Simulation summary

Calculations on LaY4Si2O12 (C2/m) with r2SCAN (remark: doubtful: the cell and its end members may not have kept one structure) yield an energy of mixing from Y5Si2O12 and La5Si2O12 in the C2/m structure of -5.832 meV/atom.